Simulation summary

We ran PBEsol ΔSCF on r2SCAN geometries on arsenic incorporated on the silicon sublattice in beta-Si3N4 [P63/m] (charge +1, atom: Si with 4 N at 1.72 to 1.76 Å, 2.9 Å from the defect) (remark: such values missed their lab check; the frozen core may make Si's shifts 10 to 20% too large) and found that its ΔE_B(Si 2p) relative to the perfect crystal is 0.61 eV.

When the boron–lithium complex (B_Si–Li_i) in Si (charge 0, atom: Si with 1 B at 2.13 Å, 3 Si at 2.37 to 2.44 Å and 1 Li at 2.55 Å, 2.1 Å from the defect) is calculated with PBEsol ΔSCF on r2SCAN geometries (remark: such values missed their lab check; one k-point can split like atoms by about 0.3 eV; the frozen core may make Si's shifts 10 to 20% too large), the ΔE_B(Si 2p) relative to the perfect crystal is 0.12 eV.

We ran PBEsol ΔSCF on HSE06 geometries on a Si atom (bonded to 4 O at 1.58 to 1.78 Å; 2.7 Å from the defect's centre; 2.5 Å into the amorphous SiO2 from the interface at the Ga face (0001) of GaN) at a Ga dangling bond (backed by three N) with added H (charge +2; 1.1 Å into the amorphous SiO2 from the interface at the Ga face (0001) of GaN) in a stack of SiO2 on the polar faces of GaN (remark: atoms' shifts narrowly missed their lab check; one small model of the interface; the passivant doesn't stay bonded at the defect; a bond of the stack has broken; the defect has rebonded away from its first site; the frozen core made Si's shifts 12% too large in test molecules) and found that its ΔBE(Si 2p) vs. the interior mean of defect-free amorphous SiO2 is 1.18 eV, its initial-state component of the Si 2p binding-energy shift, referenced to the average peak position inside the pristine a-SiO2 is 1.43 eV and its Si 2p binding energy shift arising from final-state effects, relative to the average line inside the amorphous SiO2 in the absence of the defect is -0.25 eV.

When a Si atom (bonded to 4 O at 1.60 to 1.65 Å; 6.7 Å into the amorphous SiO2 from the interface) in a stack of monoclinic HfO2(001) film on an amorphous SiO2 substrate is calculated with r2SCAN ΔSCF on HSE06 geometries (remark: atoms' shifts narrowly missed their lab check; one small model of the interface; the frozen core made Si's shifts 12% too large in test molecules), the Si 2p core-level shift with respect to the mean binding energy in the a-SiO2 interior is 0.03 eV.

We ran HSE06 ΔSCF on a Si atom (bonded to 3 O at 1.62 to 1.66 Å and 1 Si at 2.55 Å; 1.4 Å from the defect's centre; 5.1 Å into the amorphous SiO2 from the interface) at an O vacancy (charge 0; 3.8 Å into the amorphous SiO2 from the interface) in a stack of (111)Si/SiO2 structure (remark: atoms' shifts narrowly missed their lab check; one small model of the interface; the frozen core made Si's shifts 12% too large in test molecules; includes this model's interface dipole) and found that its Si 2p XPS chemical shift from the mean binding energy inside the defect-free silicon is 3.37 eV.

We ran HSE06 ΔSCF on a Si atom (bonded to 4 C at 1.89 Å; 3.6 Å from the defect's centre; 5.7 Å into the 4H-SiC from the interface at the Si face (0001) of 4H-SiC) at interstitial H (charge -1; 2.5 Å into the 4H-SiC from the interface at the Si face (0001) of 4H-SiC) in a stack of 4H-SiC slab with SiO2-covered polar surfaces (remark: atoms' shifts narrowly missed their lab check; one small model of the interface; the frozen core made Si's shifts 12% too large in test molecules) and found that its ΔBE(Si 2p) vs. the interior average of defect-free 4H-SiC is -0.36 eV.

We ran HSE06 ΔSCF on r2SCAN geometries on a silver interstitial in alpha-quartz SiO2 [P3221] (charge +1, atom: Si with 4 O at 1.59 to 1.65 Å, 2.9 Å from the defect) (remark: such values missed their lab check; the frozen core may make Si's shifts 10 to 20% too large) and found that its ΔE_B(Si 2p) relative to the perfect crystal is 1.21 eV.

We ran r2SCAN ΔSCF on HSE06 geometries on a Si atom (bonded to 2 O at 1.64 to 1.66 Å and 2 Si at 2.30 to 2.33 Å; bonded to the added O; 0.7 Å into the Si from the Si/SiO2 interface at the channel's upper face) at a Si dangling bond (backed by two Si and one O) with added OH (charge 0; 0.2 Å into the amorphous SiO2 from the Si/SiO2 interface at the channel's upper face) in a stack of HfO2/SiO2/Si(001) (remark: atoms' shifts narrowly missed their lab check; one small model of the interface; the frozen core made Si's shifts 12% too large in test molecules) and found that its Si 2p XPS chemical shift from the mean binding energy inside the defect-free silicon is 1.51 eV.